First-principles data

| Crystal | Symmetry | System | Functional | Atomic volume [A^3/atom] |
|---|---|---|---|---|
| Mg2Zr3O8 | C2/m | - | r2SCAN | 12.9 |
| Cr2NiScO6 | R3, #146 | - | PBEsol | 9.8 |
| Hg2Be3S3Te2 | I-4m2, #119 | - | r2SCAN | 21.9 |
| Al6Ga2Fe | P-62m, #189 | parallel spin alignment | PBEsol | 15.4 |
| C6H8I4Hg2N2 | P-1, #2 | 8 GPa | r²SCAN+D3(BJ) | 13.2 |
| AuCu5Mg8Ge2 | C2/m, #12 | 2 GPa | PBEsol | 15.7 |
| Zn4Hg3Te7 | R3m, #160 | (0001) biaxial strain, ε = -1.5% | BEEF-vdW | 32.9 |
| AsSe2 | C2/m, #12 | - | vdW-DF2 | 29.5 |
| C4H6N4O3Se2 | P-1, #2 | 3 GPa | CHGNet 0.3.0+D3(BJ) (machine-learned potential) | 9.3 |
| SiSn | P3m1, #156 | - | LDA | 25.9 |
| C2H6Se6 | P21/c | at 4 GPa | rVV10 | 14.8 |
| EuCu2Ga2 | P4/nmm | - | MACE-MPA-0 (machine-learned potential) | 18.4 |
| C6H12N2PdS4 | P-1, #2 | (100) biaxial strain, ε = -2% | r²SCAN+D3(BJ) | 10.8 |
| Ga2AlCu4BS8 | C2, #5 | (001) biaxial strain, ε = -0.5% | HSE06 | 17.5 |
| MnGe | P6/mmm, #191 | non-spin-polarized | r²SCAN+rVV10 | 14.0 |
| Al2GaFe5 | P4/mmm, #123 | - | SevenNet-0 (machine-learned potential) | 12.1 |
| Sn5SiC4 | Cm | at 4 GPa | r2SCAN | 16.6 |
| Na2SrSe2 | P-3m1 | - | r2SCAN | 27.8 |
| PtRhV4 | F-43m, #216 | (001) biaxial strain, ε = +3.6% | PET-OMAD-S (machine-learned potential) | 13.5 |
| Sc6O | P-31m, #162 | - | PBEsol | 20.2 |
| La5AgS8 | I-4 | - | r2SCAN | 23.7 |
| MnLaSb2 | P4/nmm, #129 | - | LDA | 23.8 |
| Nb2CN | P-3m1, #164 | - | rSCAN | 10.9 |
| TlIBr6 | R-3m, #166 | - | PBEsol | 37.3 |